Simulation summary

1. amorphous SiO2 slab bearing 4.1 OH per square nanometer of surface, band of the O-H stretch of hydrogen-bonded OH bonded to Mo and Si (one mode per cell) at the reacting site before the step O-H* + O-MoOCl3* → (O)2MoOCl2* + HCl (earlier: MoOCl4 binds at O-H and loses Cl as HCl), 1.5 nm² cell: r2SCAN+rVV10 (remark: not checked against measurements; one small patch, and a learned potential made the glass) out-of-plane IR intensity per cell 110 km/mol
2. otherwise hydrogen-covered silicon (110) face, band of the Si-H stretch of SiH3 bonded to Ge (one mode per cell) at the reacting site after the step Si2H6(g) → SiH3* + SiH3* (at two bonded surface atoms (bare Si and bare Ge)), 1.3 nm² cell: PBEsol (remark: not checked against measurements; the product may have lower forms; rough, from few k-points) in-plane IR intensity per cell (x + y) 120 km/mol
3. amorphous Si3N4 with 4.3 NH2 and 4.3 NH per nm², band of the symmetric N-H stretch of weakly hydrogen-bonded NH2 bonded to Si (one mode per cell) at the reacting site after the step N-H* + SiMe3(NMe2) → N-SiMe3* + HNMe2, 1.2 nm² cell: r2SCAN+rVV10 (remark: not checked against measurements; one small patch, and a learned potential made the glass; the product may have lower forms) out-of-plane IR intensity per cell 3.2 km/mol
4. amorphous InGaZnO4 slab bearing 6.9 OH per square nanometer of surface, band of the torsion of OH bonded to Ga (one mode per cell) at the reacting site before the step O-H* + WF6 → O-WF5* + HF, 1.2 nm² cell: PBEsol (remark: not checked against measurements; one small patch, and a learned potential made the glass; rough, from few k-points) in-plane IR intensity per cell (x + y) 130 km/mol
5. hydroxylated α-Al2O3(0001) surface with 15.3 bridging OH groups per nm², band of the O-H stretch of hydrogen-bonded OH bonded to two Al (one mode per cell) at the reacting site after the step O-H* + O-Hf(OH)3* → (O)2Hf(OH)2* + H2O (earlier: HfCl4 binds at O-H and loses Cl as HCl, then H2O replaces the grafted group's Cl with OH, releasing HCl (three times)), 1.4 nm² cell: r2SCAN+rVV10 (remark: not checked against measurements; the product may have lower forms) out-of-plane IR intensity per cell 0.0 km/mol